Calculated properties

Within r2SCAN, a Ga atom (bonded to 4 O; 3.89 Å from the defect) at an O vacancy holding one H (charge -1; as H on metal; the missing O was bonded to 1 In, 1 Ga and 1 Zn; nearest metals In at 2.2 Å, In at 2.6 Å, Ga at 3.3 Å, Zn at 3.6 Å and Ga at 3.8 Å) in a-InGaZnO (In:Ga:Zn = 2:1:1) (remark: such values missed their lab check; a learned potential made the glass; it may ionize in a larger cell; metals trap two of the electrons, and in HSE06 such forms are almost never as stable as charge +1; includes a lasting rearrangement of the glass) is found to have a nuclear quadrupole coupling constant C_Q of ⁷¹Ga of -19.5 MHz and a quadrupolar asymmetry of 0.59.

The 24 Zn atoms in amorphous In-Ga-Zn oxide (In:Ga:Zn = 5:1:3) (defect-free, quenched sample 3) was studied in r2SCAN (remark: not checked against measurements; a learned potential made the glass), where its mean Zn 1s core-level binding-energy shift in the initial-state approximation for the 20 sites bonded to 4 O, with respect to the mean of all Zn sites equals 0.05 eV and its mean Zn 1s core-level binding-energy shift in the initial-state approximation for the 4 sites bonded to 5 O, with respect to the mean of all Zn sites equals -0.24 eV.

Within r²SCAN + Boltzmann transport with electron-phonon scattering, C15 HfW2 (remark: this method missed its lab check on Hall coefficients for a constant mean free path) is found to have an ordinary Hall coefficient for ω_cτ ≪ 1 at 295 K (R_H < 0 for electrons) of 1.68 ×10⁻¹⁰ m³/C and a μ_Hall (T = 295 K, e-ph scattering only) of 16 cm²/(V s).

the reaction Sc(cyclo[CCHCHCHCH])* → Sc* + cyclo[CCHCHCHCH]* on Al/Sc-terminated Al3Sc(111) precovered with 13.8 Al per nm² (1.16 nm² cell) was studied in RPBE//rev-vdW-DF2 (remark: DFT didn't follow the whole path), where its reverse barrier height, E_b,rev, from products at infinite separation on the surface equals 0.36 eV and its transition-state energy relative to that on the clean surface, both referenced to the gas phase equals 0.60 eV.

Within r2SCAN, Cl at the Σ3(112)[1-10] symmetric tilt GB in fcc Cu (substitutional (Cu replaced), solute loading 3.19 atoms per nm²) is found to have a shortest Cl-Cu contact of 2.35 Å, a Bader charge on the chlorine solute of -0.60 e and a solute-induced expansion normal to the boundary (relative to the clean boundary) of 0.45 Å.

CaPdIn (Pnma) (crystal structure from r2SCAN, cell edges b, a, c in order of increasing length) was studied in PBEsol, where its mean Fermi velocity v_F equals 6.22 ×10⁵ m/s.

Within r2SCAN, a Ga atom (bonded to 5 O; to 4 O without the defect; 2.46 Å from the defect) at an O vacancy holding two H (charge +2; as one H on metal and a hydroxyl; the missing O was bonded to 1 In and 3 Zn; nearest metals In at 2.0 Å, Zn at 2.1 Å, Zn at 2.3 Å, Zn at 2.8 Å and Zn at 3.1 Å) in amorphous In-Ga-Zn oxide (In:Ga:Zn = 3:1:1) (remark: not checked against measurements; a learned potential made the glass; without the cell's charged background, about 0.2 eV higher per unit of positive charge; with the core hole its sign may differ) is found to have a ΔE_B(Ga 1s, initial state) with respect to the pristine-film Ga average of 0.17 eV and a Ga 1s binding energy shift without final-state effects, relative to the same atom in the absence of the defect of 0.05 eV.

Si-site Mg (MgSi) in beta-Si3N4 (overall spin moment 1 μB when the defect charge is -1, 0 μB when it is -2) was studied in DD-r²SCAN, where its configuration coordinate displacement ΔQ for the -1/-2 transition equals 1.09 amu^½ Å and its max. atomic displacement, -1/-2 equals 0.10 Å.

Within RPBE//r²SCAN+rVV10, the removal of one surface atom as TiCl4(g) on TiN(111), with a full layer of O in the places of the next N, after adsorbing 6.5 Cl per nm² (0.93 nm² supercell) (remark: not checked against measurements; a rebuilt layer, which a real surface needn't reach; an upper bound) is found to have an energy of removal at the most favourable site found, using surface ligands where any are needed of -0.42 eV.

Within B2GP-PLYP-D3(BJ)//ωB97X-D3(BJ), the gas-phase dissociative ionization e⁻ + Rh(MeCp)(CO)2 → Rh(MeCp)(CO) + CO⁺ + 2 e⁻ (remark: not checked against measurements; a ground state's spin is unsure) is found to have a minimum energy thermochemically required for the reaction at 0 K of 16.50 eV.

Within optB86b-vdW, a stack of α-In2Se3 (fourfold side down), α-In2Se3 (fourfold side down) and α-In2Se3 (fourfold side up) (bottom to top) in AbBcA CbBaC AcBbA stacking (atomic planes listed from the bottom, A/B/C for anions and a/b/c for cations) (remark: not checked against measurements; rough, as the gap is nearly or fully closed; a negative gap means that bands overlap) is found to have a calculated E_gap of -0.06 eV.

The reaction Al* + 3 F* + TMEDA(g) → Al vacancy + AlF3(TMEDA)(g) (TMEDA = tetramethylethylenediamine) at a top Al atom (originally bonded to 4 F and 2 O) on amorphous AlOF (1.39 nm² cell of a rebuilt version of the surface) was studied in ωB97M-V//r²SCAN+rVV10 (remark: not checked against measurements; one site of one small amorphous model), where its overall reaction energy, normalised to the number of atoms removed equals 3.16 eV.